Q: What does r2SCAN give for an In atom (with a share of the trapped electrons; neighbours O at 2.14, 2.18, 2.18 and 2.35 Å; nearest metal In at 2.80 Å; 4.04 Å from the defect) at interstitial H (charge -1; as a hydroxyl; nearest metals In at 2.6 Å, In at 2.7 Å, Zn at 2.8 Å, Ga at 2.8 Å and Zn at 3.2 Å) in amorphous indium gallium zinc oxide with an atomic ratio of In:Ga:Zn = 2:1:1 (remark: a learned potential made the glass; it may ionize in a larger cell; metals trap two of the electrons, and in HSE06 such forms are almost never as stable as charge +1)?
A: The additional s electron count in the atom's sphere compared with its defect-free value is 0.13.

Task: estimate the transition-state theory on HSE06-D3(BJ)//r2SCAN+rVV10 result for acetic acid adsorbed on AlN(0001) with 0.75 ML NH2 + 0.25 ML NH3 on the surface Al atoms (1.00 nm² cell, gas at 10 Pa) (remark: not checked against measurements; the polar slab has an unscreened field).
Answer: lg θ_eq for molecular adsorption at 250 °C, with no reactions considered -7.2

Task: estimate the r2SCAN-D4//ωB97X-D3(BJ) result for the gas-phase dissociative electron attachment e⁻ + Fe(NO) → Fe + NO⁻ (remark: not checked against measurements; a ground state's spin is unsure).
Answer: thermochemical threshold E_th(0 K) 1.63 eV

Task: estimate the PBEsol result for randomly placed Mo atoms on Ta sites in TaC in Fm-3m (2.9 per 100 lattice sites, or 6% of the Ta sites).
Answer: root mean square deviation (RMSD) of atomic positions from the lattice sites 0.02 Å and largest principal strain against the perfect crystal at equal volume (in any cell, uncertain by up to 2 points) 0.2 %

Q: What does r2SCAN+rVV10 give for the reaction SiMe3(NMe2) → C5H14NSi* + H* (by C-H scission, with the H going to the surface's Cl; SiMe3(NMe2) = (dimethylamino)trimethylsilane) on Cu(100), with half a layer of Cl in fourfold hollows (c(2×2)) (1.01 nm² cell)?
A: The atoms-in-molecules (AIM) charge of the reacting Cu atom at the transition state is 0.16 e, the atoms-in-molecules (AIM) charge of the reacting Cl atom at the transition state is -0.39 e, the atoms-in-molecules (AIM) charge of the reacting C atom at the transition state is 0.44 e and the atoms-in-molecules (AIM) charge of the reacting H atom at the transition state is 0.31 e.

Q: What does r2SCAN+rVV10 give for the etch step (*N)3SiF + HCl(g) → (*N)2SiClF + *NH (HCl breaking the Si-N back bond) on amorphous Si3N4 with 4.3 NH2 and 4.3 NH per nm² (at the Si that starts bonded to F at 1.61, N at 1.74, N at 1.74 and N at 1.75 Å, whose 1.74 Å bond breaks, 1.16 nm² cell) (remark: one patch of a glass that a learned potential made; one site of one small amorphous model; the saddle covers only a later part of the step; the surface is metastable, as it has a lower form; so low a frequency is only rough)?
A: The lower limit of the transition-state imaginary vibrational frequency is 156 cm⁻¹.

Q: What does LDA on r2SCAN+rVV10 geometries give for an isolated slab with 8 metal-atom layers built from bulk ferroelectric Pca21 ZrO2 in the (110) orientation (polar axis c, with 3 × (O replaced by 2 F) on each face per 37 Å² cell) (remark: not checked against measurements)?
A: The E_rel of the parent crystal (reference: bulk monoclinic P21/c) is 40.1 meV per cation.

Q: What does B2GP-PLYP-D3(BJ)//ωB97X-D3(BJ) give for the gas-phase dissociation SnCl(OH) → SnCl + OH (remark: not checked against measurements)?
A: The bond dissociation energy (BDE) at 0 K is 4.00 eV.

Task: estimate the r2SCAN result for Re on the Ga site (Re_Ga) in wurtzite GaN (remark: the spin is unsure).
Answer: no. of unpaired electrons for defect charge +4 0.0, no. of unpaired electrons for defect charge +3 1, no. of unpaired electrons for defect charge +2 2, no. of unpaired electrons for defect charge +1 1, no. of unpaired electrons for defect charge 0 0.0 and on-site magnetic moment of Re in the +3 charge state, integrated over the PAW sphere 0.73 μ_B

Task: estimate the HSE06 (partly with r2SCAN force constants) + T-matrix and Boltzmann transport result for Hf on the Si site (Hf_Si) in zinc blende Ge0.5Si0.5 in F-43m (ordered model, neutral, 1e20 defects/cm³) (remark: the same calculation in r2SCAN missed its lab check; from a small supercell, whose images affect the defect strongly; the real, disordered material conducts heat much less well).
Answer: mean phonon-defect scattering rate τ⁻¹ at 0.5 THz from the force-constant perturbation V_K alone 0.066 ns⁻¹, mean phonon-defect scattering rate τ⁻¹ at 1 THz from the force-constant perturbation V_K alone 1.2 ns⁻¹, mean phonon-defect scattering rate τ⁻¹ at 1.5 THz from the force-constant perturbation V_K alone 9.1 ns⁻¹, mean phonon-defect scattering rate τ⁻¹ at 2 THz from the force-constant perturbation V_K alone 68 ns⁻¹, mean phonon-defect scattering rate τ⁻¹ at 3 THz from the force-constant perturbation V_K alone 150 ns⁻¹ and mean phonon-defect scattering rate τ⁻¹ at 4 THz from the force-constant perturbation V_K alone 82 ns⁻¹

Task: estimate the PBE0-D3(BJ)/SMD//B3LYP-D4 with 12 explicit outer waters result for the reaction of [Ce(HO2)(H2O)6]²⁺ with HO2⁻ in water to give [Ce(HO2)2(H2O)5]⁺ and H2O (ligand, in any protonation state: peroxide) (remark: the same calculation in ωB97M-V/SMD missed its lab check; the method's mean absolute error on like measurements is 2.2 log units).
Answer: log10 of the stability constant at 25 °C 4.8

Task: estimate the PBEsol ΔSCF on r2SCAN+rVV10 geometries result for a surface Ru atom (bonded to H and 9 Ru, and to Si of the adsorbate; 1.1 Å below the adsorbate-free surface's top heavy atom) beside reacted SiH3(NiPr2) (split into C6H14NSi (on O and Ru) and 3 × H (on Ru)) on (2×2)-O/Ru(0001) (0.25 ML, hcp hollow) (coverage 0.99 per nm²) (remark: its lab check passed, but had no case like this; other products may be lower).
Answer: Ru 3d5/2 XPS peak position on a Fermi-referenced binding-energy scale calibrated with one measured line 279.83 eV and Ru 3d5/2 binding energy shift relative to the substrate peak -0.16 eV

Q: What does RPBE//rev-vdW-DF2 give for the reaction Mo((CH3)3CN)(N(CH3)2)* → Mo((CH3)3CN)* + N(CH3)2* on Mo/N-terminated β-Mo2N(001) (remark: the program warned about an electronic state)?
A: The activation barrier relative to the adsorbed reactant is 1.39 eV.

Task: estimate the HSEsol result for Y on the Sn site (Y_Sn) in rutile SnO2 (in its lowest form at each charge) (remark: not checked against measurements).
Answer: relaxation volume in charge state 0 10.3 Å^3

Q: What does r2SCAN-D4/SMD//B3LYP-D4 give for Ga–P bond cleavage in GaCl2(H2O)-PH2 (a cluster model of GaP) by HF in aqueous solution (3 further explicit waters, etchant at 1 mol/L, a path on which the metal first binds the new group) (remark: this method missed its lab check; the change with temperature is unreliable; the metal has fewer neighbors than in many solids, so may react far more easily than its film; the metal may hold too few waters; ωB97M-V's barriers on metals are below measured ones)?
A: The log₁₀(k_TST/s⁻¹) per bond (80 °C, [etchant] = 1 M) is 7.6.

Task: estimate the HSE06 result for a vacancy of Si in 4H-SiC in P63mc (4H polytype, charge -1, spin 3/2, on the hexagonal site of Si, about C3v symmetry, nucleus: Si with 4 C at 1.83 to 1.91 Å, 1.83 Å from the atom with the most spin, mean of 9 alike).
Answer: site spin magnetisation (Voronoi-cell integration) 0.009 electrons, s-projected spin magnetization within the atom's PAW sphere -0.003 electrons, site-projected net spin of p character (PAW sphere) -0.006 electrons and d contribution to the site's PAW-sphere spin magnetisation 0.009 electrons

Q: What does ωB97M-V/SMD//B3LYP-D4 give for the second transition state in the aqueous oxidation of the Si-H bond of SiH(SiH3)2-H (a cluster model of silicon) by HO2⁻ (1 further explicit water, etchant at 1 mol/L, multistep oxidation; at this point: H-O forms, Si-H breaks and O-O breaks) (remark: probably too high, as this functional overestimates saddles with a long O-O bond)?
A: The Si–H(leaving group) Wiberg bond index is 0.50, the intrinsic atomic orbital (IAO) charge on the Si center is 0.53 e and the IAO atomic charge on the departing H atom is -0.17 e.

Task: estimate the rev-vdW-DF2 with HSE06 band edges result for Sb on Te's site in alpha-TeO2 in P41212 (with the pure elements as reservoirs) (remark: not checked against measurements).
Answer: ΔH_f (E_F = E_VBM + E_g/2) -0.68 eV and lowest-formation-energy charge state at midgap -1 e

Q: What does r2SCAN on r2SCAN+rVV10 geometries give for chlorinated monoclinic HfO2(-111), with 2.3 terminal Cl and 6.9 bridging Cl per nm²?
A: The out-of-plane electronic dielectric constant at the center of a thin slab is 4.6.

Q: What does r2SCAN give for vacancy-mediated Al diffusion in Mo in Im-3m (on Mo's site, paired with a vacancy of Mo)?
A: The QTAIM charge of Al in the ground-state configuration is 0.94 e, the Al magnetic moment in the lowest-energy configuration is 0.0 μ_B, the ΔV_rel (ground state) is -7.0 Å^3 and the d_min(Al-Mo) in the lowest-energy configuration is 2.73 Å.

Q: What does B2GP-PLYP-D3(BJ)//ωB97X-D3(BJ) give for the gas-phase ion-pair formation e⁻ + Hacac → CH3C(CH)OH⁻ + CH3CO⁺ + e⁻ (parent molecule: acetylacetone (enol)) (remark: not checked against measurements)?
A: The thermochemical threshold E_th(0 K) is 10.49 eV.

Q: What does r2SCAN + transition-state theory give for an O vacancy in amorphous In-Ga-Zn oxide (In:Ga:Zn = 2:1:3) (162-atom sample no. 2) (remark: a learned potential made the glass; not checked against measurements; corrected for the glass's own relaxation)?
A: The log10 of the effective defect diffusivity in cm²/s at 300 °C, Fermi level at the conduction band minimum, including trapping at charge 0 is -7.7.

Task: estimate the rev-vdW-DF2 result for the elementary step N(CH3)3* → CH3N(CH2)CH3* + H* on the Al-terminated (110) surface of γ-TiAl (remark: this method missed its lab check).
Answer: activation barrier relative to the adsorbed reactant 1.58 eV and transition-state energy relative to the gas-phase reactant 0.52 eV

Q: What does transition-state theory on optB88-vdW//r2SCAN+rVV10 give for the reaction O-H* + Ru(tmm)(CO)3 → O-Ru(CO)3(tmm·H)* (Ru(tmm)(CO)3 = tricarbonyl(trimethylenemethane)ruthenium) at a full inhibitor layer of pivalic acid (bound by tBuCOOH + OH* → C5H9O2* + H2O; 2.8 per nm²), less one molecule per cell, on OH-terminated amorphous SiO2 (4.1 OH nm⁻²) (1.45 nm² cell, gas at 10 Pa) (remark: not checked against measurements; an unconfirmed saddle; one patch of a glass that a learned potential made; the slab has a lower form; with estimated vibrations)?
A: The activation energy of the reaction from the adsorbed state, from the local Arrhenius slope at 250 °C is 1.54 eV, the base-10 logarithm of the unimolecular rate constant from the adsorbed state in s⁻¹ at 250 °C is -2.0, the log10 of the rate constant of the reverse reaction in s⁻¹ at 250 °C is 1.1 and the log10 of the gross forward rate per site in s⁻¹ at 250 °C, not corrected for the reverse reaction is -7.2.

Q: What does DD-PBE0 on HSE06 geometries give for a Zr interstitial (Zr_i) in c-Si (charge 0, spin 1, about C3v symmetry, nucleus: Zr with 10 Si at 2.48 to 2.83 Å, part of the defect and with the most spin) (remark: hardly checked against measurements for such a metal; the ground state is unsure; not fully relaxed; much of the isotropic part may be the PAW potential's error; the isotropic part is numerically unsure by about 3 MHz; the orbital term is left out, and may be large; the isotropic part lacks core polarization)?
A: The isotropic hyperfine parameter a for zirconium-91 is 22.4 MHz.

Task: estimate the transition-state theory with Eckart tunneling on PW6B95-D3(BJ)//ωB97X-D3(BJ) result for the gas-phase abstraction Cu(iPr-amd) + CH3 → Cu(CH3CH(CH3)NC(CH2)NCH(CH3)CH3) + CH4 (iPr-amd: N,N'-diisopropylacetamidinate) (remark: not checked against measurements).
Answer: log10 k_HPL at 100 °C (k in cm³/molecule/s) -17.3, log10 k_HPL at 200 °C (k in cm³/molecule/s) -16.7, log10 k_HPL at 300 °C (k in cm³/molecule/s) -16.2 and log10 k_HPL at 400 °C (k in cm³/molecule/s) -15.8

Task: estimate the r2SCAN result for an O atom (bonded to 1 Ga and 3 Zn; 3.98 Å from the defect) at interstitial H (charge -1; as H on metal; nearest metals Zn at 1.7 Å, In at 1.9 Å, Ga at 2.9 Å, In at 3.1 Å and Ga at 3.5 Å) in a-InGaZnO4 (cooling rate 270 K/ps) (remark: such values missed their lab check; a learned potential made the glass; usually not the lowest form at this charge; includes a lasting rearrangement of the glass).
Answer: electric quadrupole coupling constant C_Q of the O-17 nucleus -3.22 MHz and asymmetry parameter of the nuclear quadrupole interaction 0.38

Task: estimate the harmonic transition-state theory on RPBE//rev-vdW-DF2 result for Al(CH3)Cl2(ads) → AlCl2(ads) + CH3(ads) on Al3Ta(110) with Al termination (remark: the saddle has no imaginary mode on a rigid slab).
Answer: log10 of the forward rate coefficient in s⁻¹ at 200 °C 3.7, log10 of the forward rate coefficient in s⁻¹ at 300 °C 5.2, log10 of the forward rate coefficient in s⁻¹ at 400 °C 6.3, log10(k_rev/s⁻¹) at 300 °C, per site at unit coverages 9.0 and log10 of the reactive sticking coefficient at 300 °C -2.3

Task: estimate the rev-vdW-DF2 result for the reaction cyclo[C(CCH2)CCHCHCH]* → cyclo[CCCHCHCH]* + CH2C* on Ru/Si-terminated CsCl-type RuSi(110) (remark: not checked against measurements).
Answer: ΔE_rxn (species adsorbed separately) 0.99 eV

Task: estimate the ωB97M-V/C-PCM//B3LYP-D4 result for the cleavage of the Si–Ge bond by aqueous F⁻ in the SiH2(GeH3)-GeH3 cluster model of SiGe (3 further explicit waters, etchant at 1 mol/L, associative path) (remark: this method missed its lab check; no saddle was found, so a constrained structure stands in for it).
Answer: relative free energy of TS2 at 25 °C (Si-Ge cleavage, separated reactants taken as zero) 68.1 kJ mol⁻¹ and G(TS3, Si-O forming) − G(separated reactants) at 25 °C 67.8 kJ mol⁻¹

Task: estimate the ωB97X-D3(BJ) result for the gas-phase ligand-exchange reaction Ga(CH3)3 + SiH2Cl2 → Ga(CH3)2Cl + SiH2ClCH3.
Answer: reaction entropy ΔS_r (298 K, 1 bar) 4.4 J/(mol K) and zero-point vibrational energy contribution to the heat of reaction 3.4 kJ mol⁻¹

Q: What does r2SCAN+rVV10 give for a free-standing (112) film of 8 cation layers cut from tetragonal (P42/nmc) Hf0.5Zr0.5O2 (indexed on a 3.6 × 3.6 × 5.2 Å cell, Hf and Zr in alternate planes, with 3 × (O replaced by 2 F) on each face per 37 Å² cell) (remark: not checked against measurements; the film left that phase as it relaxed, and what it became depends on the search)?
A: The excess normal force per unit width per face along the 5.06 Å cell edge (positive in tension) is 0.29 N/m, the excess in-plane normal force per unit width per face perpendicular to the 5.06 Å cell edge (positive in tension) is -1.86 N/m and the absolute excess shear stress per surface along the 5.06 Å lattice vector is 0.02 N/m.